Computed values

According to PET-OMat-S (machine-learned potential), Pr2SnGe2 (P4/mbm) has an average volume per atom of 26 Å^3/atom.